Simulation summary

r2SCAN meta-GGA run on LaAgPb2 (110) surface [P4/mmm, no. 123] finished: WF = 3.53 eV
DFT (PBEsol) run on Zr30Ag5In12Ga [I422], (112) surface finished: WF = 3.83 eV
r2SCAN+rVV10 run on Re2Ga3 (001) surface [I4/mmm, no. 139] finished: WF = 3.63 eV
r2SCAN meta-GGA run on MgZr2N3 [Pnma], (102) surface finished: WF = 2.34 eV
r2SCAN meta-GGA run on Pd5Tl3 (310) surface [Cmcm, no. 63] finished: WF = 4.17 eV
r2SCAN meta-GGA run on CrTa5S4 (010) surface [Aem2, no. 39] finished: WF = 4.95 eV
r2SCAN meta-GGA run on CaPd9Hg2 (114) surface [I4/mmm, no. 139] finished: WF = 4.37 eV
r2SCAN meta-GGA run on Mg2Mo2C (0001) surface [P-3m1, no. 164] finished: WF = 3.85 eV
r2SCAN meta-GGA run on Mg13In4Al12 (100) surface [I-43m, no. 217] finished: WF = 4.05 eV
r2SCAN meta-GGA run on Mn2RuIr3 (103) surface [P4/mmm, no. 123] finished: WF = 5.07 eV
r2SCAN meta-GGA run on β-WB (150) surface finished: WF = 4.73 eV
r2SCAN meta-GGA run on Ti2ReBe (103) surface [P4/mmm, no. 123] finished: WF = 4.36 eV
r2SCAN meta-GGA run on Re3Ir (10-11) surface [P63/mmc, no. 194] finished: WF = 4.64 eV
r2SCAN meta-GGA run on NaTaTe2 (10-13) surface [P63/mmc, no. 194] finished: WF = 3.67 eV
r2SCAN meta-GGA run on RbLi2Au4 (001) surface [P4/mmm, no. 123] finished: WF = 1.68 eV
r2SCAN meta-GGA run on CaPrGe3 (010) surface [Cmcm, no. 63] finished: WF = 2.28 eV
r2SCAN meta-GGA run on UTaC2 (010) surface [Pnma, no. 62] finished: WF = 3.13 eV
r2SCAN meta-GGA run on L12 Fe3Al (221) surface [Pm-3m, no. 221] finished: WF = 4.35 eV
r2SCAN meta-GGA run on AuGaAl (110) surface [F-43m, no. 216] finished: WF = 4.67 eV
r2SCAN+rVV10 run on CsHf2Te3Se (001) surface [P21/m, no. 11] finished: WF = 0.98 eV
r2SCAN meta-GGA run on Ti2MoSi [F-43m], (110) surface finished: WF = 4.13 eV
r2SCAN meta-GGA run on YHf2WRe5 (010) surface [C2221, no. 20] finished: WF = 3.71 eV
r2SCAN meta-GGA run on PtAlSi (310) surface [Cmce, no. 64] finished: WF = 4.68 eV
r2SCAN meta-GGA run on Y2Pd6B [P4/mmm], (112) surface finished: WF = 4.26 eV
r2SCAN meta-GGA run on WNiPt [P21/m], (20-1) surface, no spin finished: WF = 5.13 eV
r2SCAN meta-GGA run on Hf2GaAl (10-1) surface [P21/c, no. 14] finished: WF = 4.55 eV
r2SCAN meta-GGA run on UHf2C3 (01-12) surface [P-3m1, no. 164] finished: WF = 2.93 eV
r2SCAN meta-GGA run on HfZn [R-3m], (11-20) surface finished: WF = 4.38 eV
r2SCAN meta-GGA run on Ru2ZrAl (111) surface [P4/mmm, no. 123] finished: WF = 4.43 eV
r2SCAN+rVV10 run on Cs2Ba [P63/mmc], (10-16) surface finished: WF = 2.07 eV
r2SCAN meta-GGA run on Co2NiSn3 (221) surface [Cmmm, no. 65] finished: WF = 4.49 eV
r2SCAN meta-GGA run on CoGeSb (021) surface [P21/c, no. 14] finished: WF = 4.53 eV